Simulation summary

* C11H8FN3O in Pc: HSE calculated minimum direct energy gap 3.22 eV, calculated energy gap including spin-orbit interaction 3.03 eV